Computed values

At the HSE06 level, Ca2MoO5 in C2 shows a volume of 15.1 Å³ per atom.

According to r2SCAN, ordered Hf0.875Ti0.125O2 in P-1 has a volume of 11.3 Å³ per atom.

At the r2SCAN level, D019 Al3Gd shows a volume of 19.9 Å³ per atom.

According to r2SCAN+U, Cu4F12Sr in Immm has a volume of 13.1 Å³ per atom.

According to r2SCAN, Tl4Mg3F10 in I4/mmm has a volume of 14.7 Å³ per atom.

According to r2SCAN, BiGaO3 in Pcca has a volume of 14.0 Å³ per atom.

At the r2SCAN level, Nd2Si3Zn in P6/mmm shows a volume of 20.6 Å³ per atom.

At the r2SCAN+rVV10 level, GaNZr3 in Cmcm shows a volume of 17.0 Å³ per atom.